First-principles data

DFT-r2SCAN predicts that Ge8Bi2AsP3 (Pm) (lattice fixed to that of Sn8Bi2AsP3) has a mean nearest-neighbour distance of 2.512 Å and an average distance from the Ge site to its first coordination shell of 2.906 Å.